At the MACE-MPA-0 (machine-learned potential) level, the (101) surface of Y5GaAl4 (P4/mmm) (10.5 Å film) shows a surface formation energy of 1.28 J m-2. At the HSE level, the (11-20) ordered Cd0.8Zn0.2Se surface (R3m, No. 160) (6.3 Å film) shows a computed direct band gap of 2.397 eV. According to SevenNet-l3i5 (machine-learned potential), Zn3CuO4 (Pm-3m) has a volume per atom of 10.0 A^3/atom. At the GGA-PBEsol level, Al4PAsSb2 (Cm, No. 8) shows a volume per atom of 25.2 A^3/atom. According to GGA-PBEsol, Sr substituting for Ba (next to 6 Au and 12 Pt) in Ba2Pt5Au5 (Pmmm) (1 in 4) has a DOS near EF (about ±0.4 eV) of 0.478 states/eV per atom. According to PET-OMat-S (machine-learned potential), ordered Mg2Si0.5Ge0.5 (P4/mmm, No. 123) has a GH of 43.02 GPa, a polycrystalline Young's modulus (Hill) of 104.2 GPa, a formation energy referenced to the Fm-3m phases of Mg2Ge and Mg2Si of -0.693 meV/atom, a Poisson's ratio (Voigt–Reuss–Hill average) of 0.211, a vL (polycrystal) of 6.818 km s⁻¹ and a transverse sound velocity vt of the polycrystalline aggregate of 4.128 km s⁻¹. At the GGA-PBEsol level, a slab model of the (101) surface of Pt4Au (about 10 Å thick ({531} on the underlying cubic axes), with Cu for the outermost Pt) shows an average nearest-neighbour interatomic distance of 2.597 Å, a distance between the outermost atomic planes of 8.563 Å and a nearest-neighbour distance from a substitution site to the rest of the slab of 2.511 Å. According to r²SCAN, the neutral germanium vacancy in AgInGeO4 (I-4, No. 82) (28-atom cell, from the pure elements) has a defect formation energy of 9.33 eV. At the DFT-LDA level, the neutral indium vacancy in a sheet of InSiTe3 (30-atom cell, from the pure elements) (remark: doubtful: it includes the strain energy of another functional's geometry) shows a defect formation energy of 3.14 eV. According to r²SCAN, the (100) In4GaP4As surface (Imm2, No. 44) (6.2 Å film) has an ionization potential of 5.23 eV. At the MACE-MPA-0 (machine-learned potential) level, a neutral native zirconium interstitial in YZrP2 (R-3m, No. 166) (28-atom cell, from the pure elements) shows a defect formation energy of 4.75 eV. According to HSE03, Ni substituting for Si in fluorite-type CoSi2 (Fm-3m) (1 in 32) has a DOS near EF (about ±0.4 eV) of 0.320 states/eV per atom. At the HSE level, the (001) Ba4AgGe surface (C2/c, No. 15) (12.3 Å film) shows a WF of 2.25 eV. According to HSE12s, the (010) surface of RbSr2TaO5 (Immm) (12.5 Å film) has a computed bandgap of 3.23 eV. At the optPBE-vdW level, a slab model of the (10-10) surface of Au5Ag (about 9 Å thick ({11-20} on the underlying hexagonal axes), with Ni for the outermost Au) (remark: doubtful) shows a net magnetization of 0.18 μB/atom. At the GGA-PBEsol level, a neutral silver antisite on the yttrium site in Mg3Y3AgCuZn (P-6, No. 174) (27-atom cell) shows a DOS near EF (about ±0.4 eV) of 0.782 states/eV per atom. At the HSE level, the neutral selenium vacancy in a sheet of CaMgP2Se6 (30-atom cell, from the pure elements) (remark: doubtful: it includes the strain energy of another functional's geometry) shows a defect formation energy of 1.21 eV. At the r²SCAN level, RbZnI3 (C2/m) shows a volume per atom of 42.9 A^3/atom. According to DFT-LDA, the (101) VMo2B2 surface (P4/mbm, No. 127) (8.2 Å film) has a WF of 4.37 eV. At the HSEsol level, the (001) Au6CuAl2 surface (Fmmm, No. 69) (12.4 Å film) shows a WF of 4.85 eV. At the BEEF-vdW level, CuMgP2O7 (C2/c) shows a net magnetization of 0.09 μB/atom. According to rVV10, tin-site indium in thallium tin trichloride (TlSnCl3) (R-3, No. 148) (1 in 6) has a substitution energy E_sub of 0.73 eV. According to GGA-PBEsol, In4AlAsSb4 (Imm2, No. 44) has a bulk modulus B0 of 47 GPa. According to HISS, the (311) fcc silver surface (12.2 Å film) has a WF of 4.09 eV. In experiments on Ag (Fm-3m), the work function is 4.64 eV.